Calculated properties

formula  symmetry  system  method  remark  result
ordered AlP0.5As0.25Sb0.25  Pmm2  ε_biax = -2% in the (010) plane  PET-OMat-S (machine-learned potential)  -  volume per atom 23 A^3/atom
CoAgAl  F-43m  -  r2SCAN meta-GGA  not the ground state  total magnetic moment per atom 0.6 μB/atom
Ru2RhAgAl4  R-3m  -  SevenNet-0 (machine-learned potential)  -  E_f -0.6 eV per atom
GeZrO3  P4mm  -  MACE-MPA-0 (machine-learned potential)  -  volume per atom 15 A^3/atom